DFT results

ordered Hg<sub>0.5</sub>Zn<sub>0.5</sub>Se in Pna2<sub>1</sub> | MACE-MPA-0 (machine-learned potential) | V/N: 27.0 Å³ per atom